{"compound": "TiVO₄", "space_group": "P4̄2₁m", "system": "(1 0 0)-oriented surface, 4.6 Å film", "method": "WC", "remark": "doubtful: it includes the strain energy of another functional's geometry", "surface energy [J/m2]": 0.94}
{"compound": "Cd₂NF", "space_group": "R3̄m", "system": "(112̄0)-oriented surface, 5.2 Å film", "method": "RPBE", "remark": "doubtful: it includes the strain energy of another functional's geometry", "surface energy [J/m2]": 0.95}